According to LAK on r2SCAN geometries, an In atom (with a share of the trapped electrons; neighbours O at 2.11, 2.25, 2.31 and 2.43 Å; nearest metal In at 2.78 Å; 1.88 Å from the defect) at an O vacancy (charge 0; the missing O was bonded to 3 In; nearest metals In at 1.9 Å, In at 2.0 Å, In at 2.5 Å, Zn at 3.0 Å and Zn at 3.1 Å) in amorphous In-Zn oxide (In:Zn = 2:1) (remark: such values missed their lab check, which had only other elements; a learned potential made the glass) has a ¹¹⁵In quadrupolar coupling constant C_Q of -276 MHz and an electric-field-gradient (EFG) asymmetry η of 0.61.